Computed values

At the RPBE level, the (103) surface plane of NdNi₂Ge₂ (I4/mmm, no. 139) shows an adsorption energy of intact CO₂ (RPBE) of -0.45 eV.
At the r2SCAN meta-GGA level, ScWTc₂ (Fm-3m, no. 225) shows a volume per atom of 15.6 Å³ per atom.
According to r2SCAN meta-GGA, the (10-10) surface of Ti3Se4 (P63/m) (slab: large) has a DFT-r2SCAN adsorption energy of atomic hydrogen of -1.23 eV.
According to PET-MAD, on structures that it relaxed and DFT didn't, the (001) surface plane of Ca₂Pd₂Ag (Immm, no. 71) (remark: on (001), nearest to Ca and Pd) has a ΔE‡(H₂O* dissociation, MLIP//MLIP) of 0.24 eV, a MLIP transition-state energy for H₂O dissociation on MLIP-relaxed structures of -0.67 eV and an E_ads(dissociated H₂O, adjacent fragments, MLIP//MLIP) of -2.28 eV.
According to r2SCAN, at 300 K with vibrations, ZrTaN (P4/nmm, no. 129) has a mean atomic volume at T = 300 K (r²SCAN, lattice vibrations included) of 14.56 Å³ per atom.
At the band alignment in G0W0 (on r2SCAN's bands) level, the (010) surface plane of Pr(CN₂)F (Cmcm, no. 63) (atoms: as cut) (remark: 4f levels left out) shows a G0W0 ionization potential of 8.96 eV and a depth of the G0W0 quasiparticle conduction band edge below the vacuum level of 3.82 eV.
At the r2SCAN+rVV10 level, the (111) surface of Sr2HfS4 (Pbam) (remark: about 0.8 eV more on a face of like energy) shows an electron affinity (semilocal DFT) of 2.65 eV and a semilocal ionisation potential IP = E_vac − EV of 4.45 eV.
At the r2SCAN+rVV10 level, the (110) surface plane of Mo₃Zn₂N (P4₁32, no. 213) shows an E_surf of 2.61 J/m^2.
At the r2SCAN+rVV10 level, GdB (Cmcm) shows a volume per atom of 18.8 Å³ per atom.
At the r2SCAN meta-GGA level, Pr₃Ni₄As₄ (Immm, no. 71) (remark: 4f moments left out) shows a magnetic moment of 0.00 Bohr magnetons per atom.
According to PET-OMAD, anharmonic (SCPH), on a structure that the potential relaxed and DFT didn't, B3 MgS (temperature: 300) has a degree of anharmonicity σ at 300 K from SCPH with a machine-learning interatomic potential, neglecting zero-point vibrations of 0.23.
According to r2SCAN meta-GGA, Sc₂Zr₂N₃ (C2/m, no. 12) has a volume per atom of 13.5 Å³ per atom.